DFT results

compound & case & functional & remark & quadrupole coupling C_Q of ⁶⁷Zn [MHz] & field-gradient asymmetry η \\
\hline
a-InGaZnO₄ & Zn atom (bonded to 4 O; 3.95 Å from the defect) at an O vacancy holding two H (charge 0; as two H on metals; the missing O was bonded to 1 In, 1 Ga and 1 Zn; nearest metals Ga at 1.9 Å, Zn at 2.3 Å, In at 2.5 Å, Ga at 2.8 Å and Ga at 3.1 Å) & r2SCAN & such values missed their lab check; a learned potential made the glass; includes a lasting rearrangement of the glass & 27.1 & 0.41 \\